Computed values

fluorinated rutile SnO$_2$(110) with terminal and bridging F coverages of 4.7 and 4.7 nm⁻², surface F atom (bonded to Sn, and to Mo of the adsorbate; level with the adsorbate-free surface's top heavy atom) beside reacted MoO2Cl2 (turned into Cl2FMoO2 (with F from the slab, on F and Sn)), coverage 0.78 per nm² by r²SCAN+rVV10 (remark: other products may be lower) -> bond length F-Sn 1.93 Å, bond length F-Mo (to the adsorbate) 2.51 Å